{"compound": "the reactant complex of the gas-phase ligand exchange WO(CH3)F3 + Al(CH3)3 → WO(CH3)2F2 + Al(CH3)2F", "system": "singlet", "method": "ωB97X-D3(BJ)", "Al–F separation for the bond created by the reaction [Å]": 3.75, "aluminum-fluorine bond order from Mayer analysis for the bond that the reaction forms": 0.00}